Computed values

crystal	space group	theory	result
ordered Na₀.₈K₀.₂H	R3̄m, No. 166	PET-OMAD-S (machine-learned potential)	shear modulus (Hill average) 15.85 GPa; Young's modulus (Hill average) 37.01 GPa; elastic constant C11 36.76 GPa; elastic constant C12 10.42 GPa; elastic constant C13 6.83 GPa; elastic constant C33 45.52 GPa
ZnCd₂	Fm3̄m, No. 225	DFT-HSE06	shear modulus (Hill average) 14.19 GPa; Young's modulus (Hill average) 38.69 GPa; elastic constant C11 64.24 GPa; elastic constant C12 38.56 GPa; elastic constant C44 15.17 GPa; Poisson's ratio (Hill average) 0.363
Cd₆S₅Se	Pmm2, No. 25	PET-MAD-S 1.6 (machine-learned potential)	shear modulus (Hill average) 14.73 GPa; Young's modulus (Hill average) 40.77 GPa; Poisson's ratio (Hill average) 0.384; longitudinal speed of sound in a polycrystal 4.004 km/s; transverse speed of sound in a polycrystal 1.737 km/s; elastic Debye temperature 197.4 K
Ni₂GaSb	P6̄m2, No. 187	PET-OMat-S (machine-learned potential)	shear modulus (Hill average) 34.00 GPa; Young's modulus (Hill average) 93.18 GPa; elastic constant C11 148.0 GPa; elastic constant C12 121.2 GPa; elastic constant C13 88.18 GPa; elastic constant C33 184.6 GPa
CsRbV₂N₄	F4̄3m, No. 216	vdW-DF3-opt2	shear modulus (Hill average) 41.34 GPa; Young's modulus (Hill average) 110.2 GPa; highest zone-centre vibration of the computed cell 1050 cm⁻¹; Poisson's ratio (Hill average) 0.333; longitudinal speed of sound in a polycrystal 6.134 km/s; transverse speed of sound in a polycrystal 3.068 km/s
In₃AlSb₃As	Pmm2, No. 25	MACE-MPA-0 (machine-learned potential)	shear modulus (Hill average) 19.16 GPa; Young's modulus (Hill average) 50.20 GPa; highest zone-centre vibration of the computed cell 288.6 cm⁻¹; energy of mixing from In3AlAs4 and In3AlSb4 in the Pmm2 structure 15.95 meV/atom; Poisson's ratio (Hill average) 0.310; Vickers hardness (empirical estimate) 2.894 GPa
VWCN	Pm, No. 6	MACE-MPA-0 (machine-learned potential)	shear modulus (Hill average) 158.0 GPa; Young's modulus (Hill average) 414.5 GPa; Poisson's ratio (Hill average) 0.312; longitudinal speed of sound in a polycrystal 7.174 km/s; transverse speed of sound in a polycrystal 3.753 km/s; elastic Debye temperature 587.1 K
NaSrIrH₆	F4̄3m, No. 216	SevenNet-l3i5 (machine-learned potential)	shear modulus (Hill average) 15.22 GPa; Young's modulus (Hill average) 40.73 GPa; elastic constant C11 62.99 GPa; elastic constant C12 31.37 GPa; elastic constant C44 14.84 GPa; Poisson's ratio (Hill average) 0.338
Na₃SeO₄F	P4̄3m, No. 215	DFT-PBEsol	shear modulus (Hill average) 12.16 GPa; Young's modulus (Hill average) 33.41 GPa; elastic constant C11 55.72 GPa; elastic constant C12 38.25 GPa; elastic constant C44 15.18 GPa
Hg₂PI₂	P1̄, No. 2	PET-OMat-S+D3(BJ) (machine-learned potential)	shear modulus (Hill average) 8.54 GPa; Young's modulus (Hill average) 21.75 GPa; Poisson's ratio (Hill average) 0.273; longitudinal speed of sound in a polycrystal 1.966 km/s; transverse speed of sound in a polycrystal 1.099 km/s; elastic Debye temperature 114.5 K
NaLi₂H₃I₂ClBr₃	P1, No. 1	DFT-PBEsol	shear modulus (Hill average) 3.39 GPa; Young's modulus (Hill average) 9.11 GPa; highest zone-centre vibration of the computed cell 2329 cm⁻¹; Poisson's ratio (Hill average) 0.343; longitudinal speed of sound in a polycrystal 2.188 km/s; transverse speed of sound in a polycrystal 1.069 km/s
ordered Mg₀.₇₅Hg₀.₂₅S	P4̄3m, No. 215	DFT-PBEsol	shear modulus (Hill average) 17.43 GPa; Young's modulus (Hill average) 47.56 GPa; elastic constant C11 71.26 GPa; elastic constant C12 52.29 GPa; elastic constant C44 26.16 GPa